DFT results

Calculations on Sr2AgMg (space group Amm2) with r2SCAN yield a bulk resistivity at room temperature of 21.6 micro-ohm cm.

Calculations on ordered BeS₀.₅Se₀.₅ (space group No. 122) with PBEsol yield a compression modulus of 88 GPa.

Calculations on AlLaCN₂O₂ (space group No. 156) with LDA yield a mean high-frequency relative permittivity of 4.666, a n_avg (long-wavelength limit, mean over directions) of 2.160 and an optical birefringence (extraordinary minus ordinary) of 0.443.

With SCAN+rVV10, we obtain for hexagonal zinc telluride (space group No. 186) (+2.25% shear strain between [1-100] and [11-20]) an elastic strain energy of 0.941 meV/atom and a shearing stress (τ) of 0.565 GPa.

With PBEsol, we obtain for SbGa4PAs4 (space group R3m) (at 2 GPa) a volume per atom of 23.2 Å3/atom.

Calculations on In₂C₃N₆ (space group No. 12) (+1.5% uniaxial strain along [100]) with HSE06 yield a calculated lowest direct band-gap energy E_dir of 2.839 eV.

With HSE06, we obtain for PbMg₂S₃ (space group No. 164) (remark: doubtful: it includes the strain energy of another functional's geometry) a formation energy of -1.17 eV/atom.

Calculations on InSr₃PO₃ (space group No. 194) with r2SCAN+D4 yield a formation energy of -1.84 eV/atom.

Calculations on magnesium boron nitride (Mg₃BN₃) (space group No. 123) (+2.4% uniaxial strain along [001]) with MS0 yield an elastic strain energy of 4.734 meV/atom and a uniaxial tensile stress (negative in compression) of 6.191 GPa.

With PET-MAD-S 1.6 (machine-learned potential), we obtain for NaIn2ClBr2 (space group I4/mmm) a formation energy of -1.19 eV/atom.

Calculations on ZnCuRuZr (space group No. 47) with HSE06 yield a formation energy of -0.28 eV/atom.

With r2SCAN, we obtain for RhTa₅ (space group No. 123) a volume per atom of 17.3 Å3/atom.